First-principles data

We ran PBE on ZnSiO3 (C2/m) (+2% uniaxial strain along [010]) and found that its E_strain is 3.230 meV/atom and its axial stress under uniaxial loading (tensile positive) is 5.185 GPa.
When Sn4C9Si3 (No. 156) is calculated with PBE (remark: doubtful: it includes the strain energy of another functional's geometry), the formation energy is 0.87 eV/atom.
When lithium palladium oxide (Li2PdO2) (No. 71) (on the lattice of Li2CuO2) is calculated with r2SCAN, the softest optical mode frequency at q = 0 (negative if unstable) is 234.7 cm-1.
When magnesium zinc oxide (Mg5ZnO6) (No. 12) (-1.2% uniaxial strain along [100]) is calculated with PBEsol, the mean atomic volume is 9.3 Å^3/atom.
When Sr3Al3Si2TaO14 (No. 150) is calculated with PBEsol, the effective mass of electrons is 0.93 mₑ.
We ran WC on lithium aluminum niobium oxide (LiAlNb2O6) (No. 25) (at 8 GPa) and found that its theoretical E_gap is 0.00 eV.
When NbW3Se8 (Imm2) (+2% biaxial strain in the (010) plane, other dimensions held) is calculated with PBE+D3(BJ) (remark: doubtful), the DOS within ~0.4 eV of EF is 0.259 states/eV per atom.
We ran LDA on post-perovskite RhCaO3 (remark: doubtful: it includes the strain energy of another functional's geometry) and found that its formation energy is -2.19 eV/atom.
In experiments on AlAsO4 (P3121), the density is 3.25 g/cm³ and a = 5.06 Å. We ran PBEsol on quartz-type AlAsO4 and found that its mass density is 3.304 g/cm³, its average nearest-neighbor distance is 1.706 Å, its a is 5.050 Å, its c is 11.33 Å and its mean distance between the aluminum site and the 4 closest atoms is 1.759 Å.
When C7Si (No. 156) is calculated with GFN1-xTB (tight binding), the mean atomic volume is 6.8 Å^3/atom.
When Ti3Ir3GeSi2 (P-6) is calculated with LDA, the DOS within ~0.2 eV of EF is 0.725 states/eV per atom.
We ran SevenNet-l3i5 (machine-learned potential) on In2NAs (No. 160) (+0.5% biaxial strain in the (11-20) plane) and found that its mean atomic volume is 21.9 Å^3/atom.
We ran HSE06 on scandium lutetium oxide (ScLuO3) (No. 156) (-3% uniaxial strain along [1-100]) and found that its theoretical min. direct gap is 5.818 eV.
When GeSi3 (No. 160) (-2.4% uniaxial strain along [0001]) is calculated with PET-OMat-S (machine-learned potential), the mean atomic volume is 20.8 Å^3/atom.
When lithium tantalum niobium oxide (Li2TaNbO6) (No. 146) (+1% uniaxial strain along [0001]) is calculated with PBEsol, the directionally averaged hole effective mass (harmonic mean) is 1.931 mₑ, the E_strain is 0.612 meV/atom and the axial stress under uniaxial loading (tensile positive) is 2.120 GPa.
When InGaAl2S6 (Cm) is calculated with MACE-MPA-0 (machine-learned potential), the mean atomic volume is 20.7 Å^3/atom.